Calculated properties

Task: estimate the DFT-PBE result for neutral Ti on the Si site (site 2 of 2) in HfTiSi2O8 in I-4m2, tetragonal (36 atoms per supercell, pure elements as reference).
Answer: formation energy 0.51 eV

Task: estimate the PBE+D3(BJ) result for In2Al2AsSb3 in Amm2, orthorhombic.
Answer: formation energy -0.10 eV/atom

Task: estimate the DFT (LDA) result for Ge at the As position (next to 3 Ga and 1 In) in In2GaSbAs2 in P3m1, trigonal (1 out of 8).
Answer: substitution energy 0.54 eV

Q: What does DFT-PBE give for the (11-20) surface of Ga2AlSb3 in P3m1, trigonal (4.4 Å thick film)?
A: The electron affinity is 3.83 eV.

Q: What does PET-OMat-S (machine-learned potential) give for MoPtNi in Imm2, orthorhombic?
A: The volume is 13.9 Å³/atom.

Q: What does DFT-PBEsol give for the (010) surface of Zr3MoC4 in C2/m, monoclinic (6.5 Å thick film)?
A: The work function is 3.61 eV.

Task: estimate the DFT-PBE result for the (110) surface of MnFeB8 in P2/m, monoclinic (7.5 Å thick film).
Answer: density of states within about 0.2 eV of the Fermi level 0.323 states/eV per atom, spin polarisation near the Fermi level -20.27 % and largest spin moment on one atom 0.488 μB

Task: estimate the rev-vdW-DF2 result for MnSSe in P2/m, monoclinic.
Answer: density of states within about 0.2 eV of the Fermi level 0.546 states/eV per atom, spin polarisation near the Fermi level -27.04 % and largest spin moment on one atom 2.737 μB

Task: estimate the optB88-vdW result for a sheet of NbWS4 in Cm (1 layer).
Answer: formation energy -1.09 eV/atom

Task: estimate the PBE0@PBE result for the (110) surface of SnS2 in I-42d (10.8 Å film).
Answer: electron affinity 4.46 eV
When SnS2 (P-3m1) is measured, the electron affinity is 4.16 eV (single crystal, 300 K, slight surface contamination, possible band bending, XPS and IPES).

Task: estimate the DFT (LDA) result for the (11-20) surface of TaMoC2 in P-6m2, hexagonal (8.8 Å thick film).
Answer: mean distance to the nearest neighbour 2.102 Å, distance between the film's outermost nuclei 7.232 Å and shortest distance between two atoms 1.983 Å

Task: estimate the PET-MAD-S 1.6 (machine-learned potential) result for SnGe2N4 in Pm, monoclinic.
Answer: volume 13.7 Å³/atom

Q: What does DFT-PBEsol give for the (010) surface of TaNbB2 in Amm2, orthorhombic (8.2 Å thick film)?
A: The surface energy is 4.37 J/m2.

Q: What does DFT-PBE give for the (010) surface of Pt3Se2Te4 in Cm, monoclinic (6.0 Å thick film)?
A: The mean distance to the nearest neighbour is 2.564 Å, the distance between the film's outermost nuclei is 3.919 Å and the shortest distance between two atoms is 2.448 Å.

Task: estimate the DFT (LDA) result for the (110) surface of TiSnS4 in Imma, orthorhombic (10.0 Å thick film) (remark: doubtful: it includes the strain energy of another functional's geometry).
Answer: surface energy 0.42 J/m2

Q: What does DFT (LDA) give for the (100) surface of MgHg2 in I4/mmm, tetragonal (9.8 Å thick film) (remark: doubtful: it includes the strain energy of another functional's geometry)?
A: The surface energy is 0.79 J/m2.

Task: estimate the DFT-r2SCAN result for a (100) film of AgIn (about 7 Å thick (on the ordered crystal's own axes)).
Answer: work function 4.24 eV

Q: What does PBEsol+D3(BJ) give for GeSi3O8 in Cmmm, orthorhombic?
A: The volume is 8.2 Å³/atom.

Q: What does DFT-PBEsol give for the (11-20) surface of HgZnSSe in P3m1 (4.0 Å film)?
A: The calculated band gap is 2.01 eV.

Task: estimate the DFT (LDA) result for Mn2PtNi in Pmmm, orthorhombic (remark: doubtful).
Answer: volume 11.4 Å³/atom

Q: What does PBE+D3 give for a 2D sheet of Sb4SeS5 in Cm, monoclinic (3 layers thick)?
A: The cleavage energy is 0.35 J/m2.

Q: What does DFT-r2SCAN give for the (110) surface of Fe4Ni in I4/m, tetragonal (8.9 Å thick film) (remark: doubtful: it includes the strain energy of another functional's geometry)?
A: The surface energy is 2.69 J/m2.

Task: estimate the DFT-r2SCAN result for Cu6SbAsSe8 in Amm2, orthorhombic.
Answer: density of states within about 0.4 eV of the Fermi level 0.336 states/eV per atom and energy of mixing from Cu3SbSe4 and Cu3AsSe4 in the I-42m structure 2.458 meV/atom

Task: estimate the DFT-PBE result for a neutral N vacancy (next to 1 In, 3 Sc and 2 Y) in Y2Sc2InN5 in C2/m, monoclinic (30 atoms per supercell, pure elements as reference).
Answer: formation energy 2.71 eV